[DFT-r2SCAN] Ni4BeB4 (space group Immm): shear modulus = 115 GPa, Young's modulus = 297 GPa
[DD-r2SCANH with spin-orbit coupling] RbWOCl5 (space group P1): theoretical band gap = 3.56 eV